At the r2SCAN with spin–orbit coupling level, electrons in the conduction band of ScTiSbO6 (#163) shows a (S²σ/τ)_max at T = 300 K of 17 ×10¹⁰ W/(m K² s), a (S²σ/τ)_max at T = 600 K of 34 ×10¹⁰ W/(m K² s) and a (S²σ/τ)_max at T = 900 K of 35 ×10¹⁰ W/(m K² s).

According to HSE06 with spin–orbit coupling, electrons in HgZnS2 (Pmn21) has a (S²σ/τ)_max at T = 300 K of 1.5 ×10¹⁰ W/(m K² s), a (S²σ/τ)_max at T = 600 K of 4.1 ×10¹⁰ W/(m K² s) and a (S²σ/τ)_max at T = 900 K of 7.4 ×10¹⁰ W/(m K² s).